Simulation summary

MoW6 (space group C2/m, monoclinic), (110)-oriented surface, film 13.0 angstroms in thickness / DFT-PBEsol / density of states within about 0.2 eV of the Fermi level 0.671 states/eV per atom
ordered AlP0.5As0.5 (space group R3m, rhombohedral), neutral lithium in an interstitial position, 28-atom supercell / PBE+D3(BJ) / theoretical widest gap near the Fermi level 1.338 eV / theoretical gap between filled and empty levels 0.000 eV